Within r²SCAN+rVV10, the coincidence interface of Mo(110) with Si-terminated 3C-SiC(111) (6:5 surface unit cells, twist angle 19.5°, in-plane strain in SiC of 2.3% and 0.2%) (remark: not checked against measurements; an idealized interface; its electronic or magnetic state is unsure) is found to have a work of cleaving inside the Mo, leaving its interfacial layer attached of 6.52 J/m². Within PBEsol, a rutile TiO2 supercell (8 formula units) with 1 Zn substituting for Ti and 2 F for O (lowest arrangement found, stress-free, space group C2/m, the ideal rutile cell's axes a ≤ b, single domain at 0 K and fixed strain) (remark: the same calculation in r2SCAN+rVV10 missed its lab check; undoped rutile TiO2 comes out much too soft) is found to have a lowest principal static permittivity of 48.6, a middle principal static permittivity of 130 and a highest principal static permittivity of 307. Within CCSD(T)//PBE0-D3(BJ), the gas-phase reaction Zr(MeCp)2Me(OMe) + NH3 → Zr(MeCp)Me(NH2)(OMe) + MeCpH (remark: not checked against measurements) is found to have a reaction enthalpy at 298 K of 92.4 kJ/mol. an O vacancy in amorphous In-Zn oxide (In:Zn = 1:1) (Fermi level at the conduction band minimum, against ½O2) was studied in DD-PBE0 (remark: a learned potential made the glass; not checked against measurements), where its standard deviation over samples of the formation energy at the most stable site (charge +2) equals 0.24 eV and its standard deviation over samples of the formation energy at the most stable site (charge 0) equals 0.20 eV. The etch step (*Si)SiI3 + I(g) → *Si• + SiI4(g) (I• breaking the last Si-Si back bond; once the site has reacted with 2 HI) on Si(100)-(2×1) passivated with one H per dimer atom (two per dimer) (1.18 nm² surface cell) was studied in HSE06-D3(BJ)//r²SCAN+rVV10 (remark: this method missed its lab check on barriers; a barrierless path may exist; a lower path may exist; its electronic state is in doubt; other bonds change too; semilocal DFT tends to lower or remove radicals' barriers), where its activation barrier (from the adsorbed state) equals 1.45 eV and its reverse barrier (from the adsorbed products) equals 2.09 eV. gaseous WO3⁺ (doublet, cation of: tungsten trioxide) was studied in ωB97X-D3(BJ), where its Hirshfeld charge on the W atom equals 1.35 e, its least positive Hirshfeld charge on one O atom equals -0.16 e, its most positive Hirshfeld charge on one O atom equals -0.02 e, its Hirshfeld spin population on the W atom equals -0.08, its lowest Hirshfeld spin population on one O atom equals 0.10 and its highest Hirshfeld spin population on one O atom equals 0.88. a (001)-oriented polar orthorhombic Hf0.5Zr0.5O2 film (space group Pca2_1) between two short-circuited RuAl(110) electrodes (6 cation layers thick, ordered alloy, CsCl-type RuAl strained to match the film, abrupt interfaces, single domain, polarization relative to cubic fluorite) was studied in LDA on r²SCAN+rVV10 geometries (remark: the same calculation in HSE06 missed its lab check; the film is so thin that its interfaces distort its middle), where its electron barrier (interface that the polarization points away from) equals 1.32 eV, its electron barrier (interface that the polarization points toward) equals 1.23 eV, its hole barrier (interface that the polarization points away from) equals 2.66 eV and its hole barrier (interface that the polarization points toward) equals 2.76 eV. Within harmonic transition-state theory on r²SCAN+rVV10//rev-vdW-DF2, H atom transfer from adsorbed CNH2 to the Al-terminated RuAl(100) surface, leaving CNH* (remark: the same calculation in rev-vdW-DF2 missed its lab check on barriers) is found to have a log10 of the forward rate constant in s⁻¹ (200 °C) of 4.0, a log10 of the forward rate constant in s⁻¹ (300 °C) of 5.6, a log10 of the forward rate constant in s⁻¹ (400 °C) of 6.7 and a log10 of the backward rate constant in s⁻¹ (300 °C, per site at unit coverages) of 2.5. Within scalar-relativistic CCSD(T), an isolated neutral Na–Hf atom pair (lowest-lying state found, central collision (b = 0), energy in the centre-of-mass frame) (remark: not checked against measurements; lacks spin-orbit coupling, which matters here; less sure, as one determinant describes the pair poorly) is found to have a distance of closest approach (at 1 eV) of 2.332 Å. the transition state of the gas-phase abstraction Ru(Me-amd)2(CO)2 + H → Ru(CH3NC(CH3)NCH2)(Me-amd)(CO)2 + H2 (doublet path; Me-amd: N,N'-dimethylacetamidinate) was studied in ωB97X-D3(BJ), where its magnitude of the imaginary frequency equals 900 cm-1, its total Hirshfeld charge on the first reactant's atoms equals 0.05 e and its net spin population on the first reactant's atoms equals 0.45. Within RPBE ΔSCF on r²SCAN+rVV10 geometries, a C atom (in C9H10O3Ru; bonded to O, and to 3 Ru of the surface) of reacted tricarbonyl(2,3-dimethylbutadiene)ruthenium (split into C8H10O2Ru (on Ru) and CO (on Ru)) on adsorbate-free Ru (0001) facet (at a coverage of 0.99/nm²) (remark: its lab check passed, but had no case like this; other products may be lower) is found to have a core-level C 1s binding energy (from the Fermi level, calibrated to one measured line) of 284.80 eV. the Ge–H bond-breaking reaction of GeH(SiH3)F–H, a cluster model for SiGe, with HF2⁻(aq) (1 M etchant, 3 more waters treated explicitly, direct channel with no intermediate adduct, distinct from the lowest-lying path found) was studied in DLPNO-CCSD(T)/CBS//B3LYP-D4 plus ωB97M-V/SMD solvation (remark: this method missed its lab check; ωB97M-V's barriers for Ge and SiGe are far above those from measured etch rates), where its Gibbs energy barrier at 25 °C (largest rise from the reactants or any minimum reached first) equals 136.4 kJ/mol. Within r²SCAN on HSE06 geometries, the Va_Si defect in sinoite (disilicon dinitride oxide) (charge -1, spin 1/2, about C1 symmetry, nucleus: Si with 1 O at 1.63 Å and 3 N at 1.71 to 1.74 Å, 1.71 Å from the atom with the most spin, the higher in isotropic coupling's size of 2 such) (remark: this charge is never the stable one) is found to have a net spin on the atom (in its Voronoi cell) of 0.000 electrons. gaseous MoOCl(OEt)⁻ (doublet, anion of: chloro(ethoxo)oxomolybdenum) was studied in ωB97X-D3(BJ), where its shortest Mo-O distance (center to ligand) equals 1.677 Å, its longest Mo-O distance (center to ligand) equals 1.941 Å, its Mo-Cl distance equals 2.352 Å, its smallest Cl-Mo-O angle equals 118 degrees, its largest Cl-Mo-O angle equals 119 degrees and its O-Mo-O angle equals 123 degrees. Si on Ga's site in wurtzite GaN [P63mc] (charge +1, no free-carrier scattering, 1e20 defects/cm³) was studied in r²SCAN + T-matrix and Boltzmann transport (remark: this method missed its lab check on dopants that give free carriers; the defect's scattering is probably a little low), where its lattice thermal conductivity at 300 K (perpendicular to c) equals 163 W/(m K) and its lattice thermal conductivity at 300 K (along c) equals 158 W/(m K). Within r²SCAN on HSE06 geometries, a C_O-C_Si pair in alpha-quartz silica [P3221, no. 154] (charge +1, spin 1/2, about C1 symmetry, nucleus: O with 1 C at 1.33 Å and 1 Si at 1.67 Å, 1.33 Å from the atom with the most spin) is found to have a quadrupole coupling eQVzz/h of ¹⁷O of -9.49 MHz and a net spin on the atom (in its Voronoi cell) of 0.153 electrons. the Mo(110)/w-Al0.67Sc0.33N(0001)/Mo(110) capacitor in short circuit (8 cation planes thick, ordered alloy with zigzag chains of the rarer cation, bcc Mo strained to fit the film, abrupt single-domain model, with 1 N added for each outermost cation at its top interface) was studied in r²SCAN+rVV10 (remark: not checked against measurements; an electrode reconstructed; such voltages were far off in lab checks, mostly with the wrong sign), where its built-in voltage (top electron barrier minus bottom, at zero displacement field) equals 0.87 V. One H2 molecule in vitreous Ta2O5 was studied in r²SCAN on r²SCAN+rVV10 geometries (remark: not checked against measurements; a learned potential made the glass; in some cells a lower path may be missing, or the top is approximate, as no saddle converged), where its barrier to permeation (highest point of the easiest path through the glass, relative to the free gas, median over 5 cells) equals 1.17 eV and its barrier to diffusion (highest point of the easiest path through the glass, relative to the lowest site, median over 5 cells) equals 1.14 eV. Ga on In's site with added H near the interface of amorphous Al2O3 on bixbyite In2O3(001) (3.7 Å into the bixbyite In2O3 from interface 1) was studied in r2SCAN (remark: one site in one model; this method missed its lab check), where its O-H bond length (charge state +1) equals 0.982 Å, its harmonic O-H stretch wavenumber (charge state +1) equals 3394 cm-1, its anharmonic O-H stretch wavenumber (charge state +1) equals 3140 cm-1, its harmonic O-D stretch wavenumber (charge state +1) equals 2471 cm-1 and its anharmonic O-D stretch wavenumber (charge state +1) equals 2336 cm-1. rutile-type TiO2 with 1 Si substituted for Ti per 16 formula units (stress-free, space group Fmmm, the ideal rutile cell's axes a ≤ b) was studied in LDA (remark: the same calculation in PBEsol on the r2SCAN+rVV10 structure missed its lab check), where its optical permittivity along a equals 7.07, its optical permittivity along b equals 7.07 and its optical permittivity along c equals 8.46. the intermediate in the aqueous cleavage of the Al-Sb bond of Al(OH)2(H2O)-SbH2 (a cluster model of AlSb) by water (3 further explicit waters, in pure water, hydrolysis; at this point: with the bond broken and no new group other than water on the metal) was studied in ωB97M-V/SMD//B3LYP-D4, where its Al-Sb Wiberg bond order (bond to the leaving group) equals 0.05, its intrinsic atomic orbital charge on the central Al equals 1.60 e and its intrinsic atomic orbital charge on the leaving Sb equals -0.49 e. Si substituting for Co at the coincidence interface of Si-terminated CoSi2(111) with Ta-terminated WC-type TaN(0001) (substituting on the most open Co site, one antisite atom per 0.86 nm², matched at 7:12 surface cells, rotated by 10.9°, TaN strained by -2.2% and -2.2%) was studied in r2SCAN (remark: not checked against measurements; an idealized interface, with no sites tried inside the TaN), where its segregation energy from a substitutional site in bulk CoSi2 (negative if bound) equals -0.36 eV. Within r²SCAN+rVV10//rev-vdW-DF2, Rh(C2H5)(PF3)2* → Rh(C2H4)(PF3)2* + H* on Rh(111) (remark: this method puts whole depositions too far uphill; the slab's lower magnetic state isn't used) is found to have a reaction energy (each species adsorbed separately) of -0.45 eV. Within r²SCAN-D4//ωB97X-D3(BJ), the reactant complex of the gas-phase protolysis AlH(CH3)2 + H2O2 → Al(CH3)2(OOH) + H2 (singlet) (remark: not checked against measurements) is found to have an enthalpy at 298 K relative to the separated reactants of -80.6 kJ/mol.